PBEsol gives Ag5ZnIn (No. 123) a DOS within ~0.4 eV of EF of 0.336 states/eV per atom. PBEsol predicts that phosphorus on the oxygen site (PO) in a sheet of OsTlOCl4 (1 in every 4 substituted) has a DOS within ~0.4 eV of EF of 0.482 states/eV per atom. r²SCAN+SOC gives As substituting for N (site 1 of 3) in Hf6CN5 (R-3) (1 in 20) a DOS within ~0.4 eV of EF of 0.208 states/eV per atom. HSE06 gives HfTa2WC4 (No. 10) a DOS within ~0.4 eV of EF of 0.256 states/eV per atom. TM predicts that the neutral hafnium vacancy (VHf) (site 4 of 6) in Hf6TiC5N2 (No. 8) (42-atom supercell) has a DOS within ~0.4 eV of EF of 0.255 states/eV per atom. HSE03 predicts that ordered Zr0.5Ti0.5Se2 (No. 10) (remark: doubtful: the average over energy may be far from the value at the Fermi level itself, and can even change the other way) has a DOS within ~0.4 eV of EF of 0.081 states/eV per atom. r²SCAN+SOC predicts that Pb substituting for Ta (site 1 of 2) in HfTa2MoC3 (R3m) (1 in 8) has a DOS within ~0.4 eV of EF of 0.229 states/eV per atom. r²SCAN+SOC gives Hf2Cr3Si (No. 194) a DOS within ~0.4 eV of EF of 0.865 states/eV per atom.